DFT results

[r²SCAN] hexagonal Al₃Ir in P6₃/mmc, hexagonal, freestanding 0.83-nm-thick (10-10)-oriented thin film, 7 atomic layers thick, Al-terminated top and bottom, current in the [1-210] direction at 300 K (remark: not checked against measurements): ballistic Landauer conductance per width = 3.87 G₀/nm, ballistic conductance per unit cross-sectional area = 0.360 ×10¹⁵ S/m², ballistic conductance per area normalized to the bulk value = 1.53, (σ/τ)/(σ/τ)_bulk at equal constant τ = 1.90
[PBEsol on rescaled r2SCAN geometries] cubic hafnium nitride in Fm-3m, cubic, freestanding 1.8-nm-thick (100)-oriented thin film, 8 atomic layers thick, [011] transport direction, T = 300 K (remark: not checked against measurements): ballistic Landauer conductance per width = 23.1 G₀/nm, ballistic conductance per unit cross-sectional area = 0.996 ×10¹⁵ S/m², ballistic conductance per area normalized to the bulk value = 0.852, (σ/τ)/(σ/τ)_bulk at equal constant τ = 0.758
[RPBE on rescaled r2SCAN geometries] cubic iridium in Fm-3m, cubic, freestanding 5.12-nm-thick (111)-oriented thin film, 23 atomic layers thick, [1-21] transport direction, T = 300 K (remark: not checked against measurements): ballistic Landauer conductance per width = 110 G₀/nm, ballistic conductance per unit cross-sectional area = 1.65 ×10¹⁵ S/m², ballistic conductance per area normalized to the bulk value = 0.835, (σ/τ)/(σ/τ)_bulk at equal constant τ = 0.747
[r2SCAN on rescaled PBEsol geometries] hexagonal cobalt in P6₃/mmc, hexagonal, freestanding 0.79-nm-thick (0001)-oriented thin film, 4 atomic layers thick, top surface covered by an ordered oxygen overlayer at 9.6 atoms nm⁻², T = 300 K, current ∥ [11-20] (remark: not checked against measurements): ballistic conductance per unit width at E − EF = -0.2 eV = 7.45 G₀/nm, ballistic conductance per unit width at E − EF = -0.1 eV = 7.97 G₀/nm, ballistic conductance per unit width at E − EF = +0.1 eV = 7.87 G₀/nm, ballistic conductance per unit width at E − EF = +0.2 eV = 8.27 G₀/nm
[PBEsol on rescaled r2SCAN geometries] hexagonal vanadium disilicide in P6₂22, hexagonal, freestanding 1.13-nm-thick (10-10)-oriented thin film, 17 atomic planes, both surfaces truncated at the Si plane 0.64 Å above the next Si plane, current in the [0001] direction at 300 K (remark: not checked against measurements; functionals differ widely on its moments): ballistic conductance per unit width at E − EF = -0.2 eV = 4.67 G₀/nm, ballistic conductance per unit width at E − EF = -0.1 eV = 4.36 G₀/nm, ballistic conductance per unit width at E − EF = +0.1 eV = 4.14 G₀/nm, ballistic conductance per unit width at E − EF = +0.2 eV = 3.94 G₀/nm
[r²SCAN] NiSi2 in Fm-3m, free-standing 0.62 nm thick (111) film, 6 atomic layers, both faces Si-terminated and cut 0.78 Å above the next Ni layer, 300 K, current along [1-21] (remark: not checked against measurements; magnetic here, unlike the bulk, perhaps spuriously; another spin state competes): ballistic conductance per unit width at E − EF = -0.1 eV = 4.08 G₀/nm, ballistic conductance per unit width at E − EF = +0.1 eV = 4.42 G₀/nm
[PBEsol on rescaled r2SCAN geometries] Ru2Al3 in I4/mmm, free-standing 0.22 nm thick (110) film, 1 atomic layer, 300 K, current along [1-10] (remark: not checked against measurements): ballistic conductance per unit width at E − EF = -0.2 eV = 3.48 G₀/nm, ballistic conductance per unit width at E − EF = -0.1 eV = 3.69 G₀/nm, ballistic conductance per unit width at E − EF = +0.1 eV = 3.77 G₀/nm, ballistic conductance per unit width at E − EF = +0.2 eV = 3.53 G₀/nm
[PBEsol + non-self-consistent spin-orbit coupling on rescaled r2SCAN geometries] cubic platinum dialuminide in Fm-3m, cubic, freestanding 3.15-nm-thick (100)-oriented thin film, 21 atomic layers thick, Al-terminated top and bottom, current in the [001] direction at 300 K (remark: not checked against measurements): ballistic Landauer conductance per width = 26.5 G₀/nm, ballistic conductance per unit cross-sectional area = 0.653 ×10¹⁵ S/m², ballistic conductance per area normalized to the bulk value = 0.751, (σ/τ)/(σ/τ)_bulk at equal constant τ = 0.615
[r²SCAN] cubic titanium nitride in Fm-3m, cubic, freestanding 5.08-nm-thick (100)-oriented thin film, 24 atomic layers thick, [001] transport direction, T = 300 K (remark: not checked against measurements): ballistic Landauer conductance per width = 72.6 G₀/nm, ballistic conductance per unit cross-sectional area = 1.11 ×10¹⁵ S/m², ballistic conductance per area normalized to the bulk value = 0.983, (σ/τ)/(σ/τ)_bulk at equal constant τ = 0.927
[RPBE on rescaled r2SCAN geometries] tetragonal tantalum arsenide in I4₁md, tetragonal, freestanding 2.93-nm-thick (001)-oriented thin film, thickness: 20 atomic layers, termination: asymmetric (Ta on top), temperature: 300 K, transport axis: in-plane <100> with the higher conductance (remark: not checked against measurements): ballistic Landauer conductance per width = 8.12 G₀/nm, ballistic conductance per unit cross-sectional area = 0.213 ×10¹⁵ S/m², ballistic conductance per area normalized to the bulk value = 5.26, (σ/τ)/(σ/τ)_bulk at equal constant τ = 3.81, majority-spin ballistic conductance fraction G_maj/(G_maj + G_min) = 48 %
[PBEsol on rescaled r2SCAN geometries] cubic tantalum nitride in Fm-3m, cubic, freestanding 2.2-nm-thick (100)-oriented thin film, 10 atomic layers thick, [001] transport direction, T = 300 K (remark: not checked against measurements): ballistic Landauer conductance per width = 27.2 G₀/nm, ballistic conductance per unit cross-sectional area = 0.963 ×10¹⁵ S/m², ballistic conductance per area normalized to the bulk value = 0.642, (σ/τ)/(σ/τ)_bulk at equal constant τ = 0.461
[PBEsol on rescaled r2SCAN geometries] cubic zirconium nitride in Fm-3m, cubic, freestanding 3.04-nm-thick (111)-oriented thin film, 23 atomic layers thick, Zr-terminated top and bottom, current in the [1-21] direction at 300 K (remark: not checked against measurements; functionals differ widely on its moments; another spin state competes): ballistic Landauer conductance per width = 27.0 G₀/nm, ballistic conductance per unit cross-sectional area = 0.692 ×10¹⁵ S/m², ballistic conductance per area normalized to the bulk value = 0.601, (σ/τ)/(σ/τ)_bulk at equal constant τ = 0.338, fraction of the ballistic conductance carried by the more conductive spin channel = 50 %